Calculated properties

* Mg5In6Al (space group Immm): DFT (PBEsol) lowest optical phonon at the zone centre (negative if imaginary) 51.31 cm⁻¹